[r2SCAN] BaAuGa₂Ge [P4mm, No. 99]: unscreened intraband plasma energy = 4.33 eV, minimum unscreened ħω_p over polarizations = 2.97 eV, energy of the lowest plasmon mode = 11.81 eV, −ε′/ε″ (633 nm) = 0.43, absorptance averaged over the solar spectrum in the opaque limit = 37 %, fraction of daylight transmitted by a 10-nm-thick film = 31 %
[r2SCAN+rVV10] PbUTaS₆ [P3̄1c, No. 163]: cell volume per atom = 25.2 Å³/atom
[r2SCAN] Rh₆AuIn₅ [Cmmm, No. 65]: ε2^inter(3 eV) = 10, ε2^inter(5 eV) = 8.0
[r2SCAN] Sr₄Mg₃ [I4/mmm, No. 139]: DOS(EF) = 0.90 per eV per atom
[r2SCAN+rVV10] C₁₆H₁₂Cl₄N₂O₂ [C2/c, No. 15]: ΔE_hull = 300 meV per atom, cohesive energy per atom = 4.94 eV per atom, mass density = 1.73 g/cc
[r2SCAN] V₃Cr₂Ni [P4/mmm, No. 123]: average interband dielectric loss factor ε″ over the 800–2500 nm band = 39
[r2SCAN+rVV10] AcH₂At [P3̄m1, No. 164]: ΔE_hull = 0.0 meV per atom, mass density = 7.68 g/cc, E_form (SOC) = -0.976 eV per atom
[r2SCAN+rVV10] Zr3Se4 [P63/m]: unscreened intraband plasma energy = 1.86 eV, minimum unscreened ħω_p over polarizations = 1.66 eV, energy of the lowest plasmon mode = 19.17 eV, absorptance averaged over the solar spectrum in the opaque limit = 57 %, fraction of daylight transmitted by a 10-nm-thick film = 54 %, width of the hyperbolic frequency range = 0.00 eV
[r2SCAN] Ca₂InGa₃Al₄ [P4̄m2, No. 115]: cell volume per atom = 21.1 Å³/atom
[r2SCAN shifted to the HSE06 gap + SOC] CsBiCdBr₆ [P312, No. 149]: ordinary index no at 589 nm (E ⊥ c) = 2.07, refractive index along the c axis at 589 nm = 2.03
[r2SCAN] LaPt2Au4 [I4/mmm]: average interband dielectric loss factor ε″ over the 800–2500 nm band = 37
[r2SCAN] CaCuV2O7 [P2/c]: heat of formation = -2.45 eV per atom
[r2SCAN] K₂BaOsO₄ [I4̄m2, No. 119]: calculated smallest valence-to-conduction band separation at the same k-point = 0.48 eV, calculated electronic band gap Eg with SOC included = 0.30 eV
[r2SCAN] Ca3Zn4Si4 [Immm]: mean Bader atomic volume of calcium = 13.5 Å³, mean Bader atomic volume of zinc = 16.3 Å³, mean Bader atomic volume of silicon = 24.9 Å³
[r2SCAN+rVV10] K₃TlTh₂Se₆ [C2/m, No. 12]: 3p-projected electron count per K site in the occupied bands = 6.0, K 3p-band center vs. VBM (occupied states) = -13.78 eV, 6s-projected electron count per Tl site in the occupied bands = 1.9, Tl 6s-band center vs. VBM (occupied states) = -4.02 eV, 6p-projected electron count per Tl site in the occupied bands = 1.0, 6d-projected electron count per Th site in the occupied bands = 2.3
[r2SCAN+U] Cu₃RuO₆ [R3̄, No. 148]: local magnetic moment on Cu = 0.64 μ_B
[r2SCAN] GdCo₂Ge₂ [I4/mmm, No. 139], 155Gd Mössbauer spectrum: isomer shift δ at the Gd site referred to a source embedded in SmPd₃ = 0.55 mm/s, gadolinium nuclear quadrupole coupling e²Qq = -1.99 mm/s, electric field gradient Vzz at Gd = -4.53 ×10²¹ V/m², Gd quadrupolar asymmetry parameter ηQ = 0.00
[r2SCAN] Ti₃AlN [C2/m, No. 12]: mean Bader atomic volume of titanium = 12.3 Å³, mean Bader atomic volume of aluminum = 21.3 Å³, mean Bader atomic volume of nitrogen = 11.5 Å³
[r2SCAN+rVV10 shifted to the HSE06 gap] C11H15N5O3S [P21]: zero-frequency electronic refractive index = 1.78, ε∞ = 3.15, refractive index at 589 nm = 1.82, birefringence Δn at long wavelengths = 0.332, birefringence at a wavelength of 589 nm = 0.392, Abbe number Vd = 21
[r2SCAN+U] Ni(SeO₃)₂ [P2₁/c, No. 14]: incompressibility = 50 GPa
[r2SCAN] La₂Bi₇O₁₄ [P1, No. 1]: electron mass parallel to the b-axis = 2.3 m0, mn* at 9° to the bc-plane normal = 6.8 m0
[r2SCAN] MgHf₃In₄ [Pmna, No. 53]: DOS(EF) = 0.49 per eV per atom
[r2SCAN+U] Sr₃Co₂NbO₉ [C2, No. 5]: energy offset ΔE to the next same-spin valence band = 0.36 eV
[r2SCAN] Y₂CoNiSn₄ [Pm, No. 6]: elastic modulus c44 = 44.2 GPa, elastic modulus c55 = 19.1 GPa, elastic modulus c66 = 44.3 GPa, elastic modulus c15 = -1.9 GPa, elastic modulus c25 = 5.7 GPa, elastic modulus c35 = -10.8 GPa
[r2SCAN+rVV10 shifted to the HSE06 gap] AgCd3Cl8 [C2/m]: calculated offset of the absorption onset above the band gap = 0.29 eV, absorption threshold for vertical transitions at α = 10 μm⁻¹ = 1.55 eV, direct contribution to the absorption coefficient at 589 nm = 4.6 per μm, ideal solar cell efficiency for a 0.5 μm thick absorber with direct absorption only = 25.4 %
[r2SCAN] HfTaZn₄ [F4̄3m, No. 216]: shortest Zn–Zn bond length = 2.52 Å, nearest-neighbour bond length d(Hf–Zn) = 2.97 Å, nearest-neighbour bond length d(Ta–Zn) = 2.97 Å
[r2SCAN] Ru₂Sb₃P [Pm, No. 6]: bulk modulus divided by modulus of rigidity = 1.46, P-wave velocity VP = 5.58 km s⁻¹, shear-wave speed cs = 3.34 km s⁻¹, average acoustic velocity = 3.69 km s⁻¹, θD = 406 K, κph,min = 0.93 W/m-K
[r2SCAN] CoNiPdPt [I4̄m2, No. 119]: electric field gradient Vzz at Co = 2.71 ×10²¹ V/m², Co quadrupolar asymmetry parameter ηQ = 0.00, absolute value of the nuclear quadrupole coupling constant of cobalt = 27.5 MHz, max. NQR freq. (Co) = 5.90 MHz, electric field gradient Vzz at Ni = 3.30 ×10²¹ V/m², Ni quadrupolar asymmetry parameter ηQ = 0.00
[r2SCAN+U shifted to the HSE06 gap] FeZrF₆ [Immm, No. 71]: zero-frequency electronic refractive index = 1.46, ε∞ = 2.13, refractive index at 589 nm = 1.47, birefringence Δn at long wavelengths = 0.013, birefringence at a wavelength of 589 nm = 0.016, Abbe number Vd = 44
[r2SCAN+rVV10] Ag₂PbSnBr₆ [R3̄, No. 148]: cell volume per atom = 31.0 Å³/atom
[r2SCAN] Ir₂Ga₉ [Pc, No. 7]: elastic modulus c44 = 65.0 GPa, elastic modulus c55 = 45.3 GPa, elastic modulus c66 = 64.7 GPa, elastic modulus c15 = -12.9 GPa, elastic modulus c25 = 0.7 GPa, elastic modulus c35 = -16.0 GPa
[r2SCAN] LiMgPO4 [Pnma]: electron mass parallel to the b-axis = 0.51 m0, electron effective mass along [100] = 0.51 m0, me*[001] = 0.55 m0